Calculated properties

Compound & Symmetry & System & Theory & Result \\
\hline
MoRu$_7$Co$_2$ & Cm & neutral vacant Co site (site 1 of 2), 30-site supercell & optPBE-vdW & density of states within about 0.4 eV of the Fermi energy 1.089 states/eV per atom \\
WPO$_5$ & C2/c & As dopant on an O site (site 2 of 3), 1 of 20 replaced & MS-B86bl & density of states within about 0.4 eV of the Fermi energy 0.361 states/eV per atom \\
Co$_3$Ni & P6$_3$/mmc & Pt dopant on a Ni site, 1 of 6 replaced & DFT (PBEsol) & density of states within about 0.4 eV of the Fermi energy 0.847 states/eV per atom; near-E$_F$ spin polarization -54.25 %; total spin magnetic moment of the cell 33.41 Bohr magnetons; largest atomic spin magnetic moment 1.712 Bohr magnetons \\
CaCuAl & P31m & Zn substituting for Al, 1 in 9 & WC & density of states within about 0.4 eV of the Fermi energy 0.546 states/eV per atom \\
Cu$_2$HgSnSTe$_3$ & Cm & In dopant on a Hg site, 1 of 4 replaced & DFT (PBEsol) & density of states within about 0.4 eV of the Fermi energy 0.216 states/eV per atom \\
Ag$_2$CuSbS$_4$ & I$\bar{4}$2m & As dopant on a S site, 1 of 16 replaced & DFT (PBEsol) & density of states within about 0.4 eV of the Fermi energy 0.320 states/eV per atom \\
Ta$_3$Mo$_5$ & Cmmm & - & vdW-DF2 & density of states within about 0.4 eV of the Fermi energy 0.584 states/eV per atom \\
W$_3$MoGe$_2$Si$_6$ & Pm & neutral vacant Si site (next to 2 Ge, 3 Si and 5 W), 24-site supercell & rev-vdW-DF2 & density of states within about 0.4 eV of the Fermi energy 0.364 states/eV per atom \\
BaPt$_2$As & Fddd & - & DFT (PBEsol) & density of states within about 0.4 eV of the Fermi energy 0.413 states/eV per atom \\
Sr$_2$AgZn$_4$Ga$_3$ & C222 & - & hybrid DFT (HSE06) & density of states within about 0.4 eV of the Fermi energy 0.365 states/eV per atom \\
Nb$_3$W$_3$Mo$_2$ & Immm & - & HSE12s & density of states within about 0.4 eV of the Fermi energy 0.455 states/eV per atom \\
CuSn2S4 & Fd-3m & neutral S vacancy, 28-atom cell & vdW-DF2 & density of states within about 0.4 eV of the Fermi energy 0.225 states/eV per atom \\
Ti$_2$W$_3$C$_2$N$_3$ & P3m1 & - & hybrid DFT (HSE06) & density of states within about 0.4 eV of the Fermi energy 0.169 states/eV per atom; near-E$_F$ spin polarization -19.42 %; largest atomic spin magnetic moment 0.628 Bohr magnetons \\
Ti$_4$GeN$_3$ & P6$_3$/mmc & In dopant on a Ge site, doped with 16.7% indium & BEEF-vdW & density of states within about 0.4 eV of the Fermi energy 0.453 states/eV per atom \\
LaScZn$_8$Ga$_4$ & C2/m & - & DFT (LDA) & density of states within about 0.4 eV of the Fermi energy 0.322 states/eV per atom \\
CrCu$_3$Se$_4$ & P$\bar{4}$3m & Fe dopant on a Cr site, 1 of 4 replaced & DFT (r2SCAN) & density of states within about 0.4 eV of the Fermi energy 0.422 states/eV per atom; near-E$_F$ spin polarization 64.06 %; total spin magnetic moment of the cell 6.016 Bohr magnetons; largest atomic spin magnetic moment 3.167 Bohr magnetons \\